First-principles data

Compound; Space group; Case; Method; Work function [eV]
(10-10) Sc4Zn3Si surface; No. 166; 5.4 Å thick film; r²SCAN; 3.43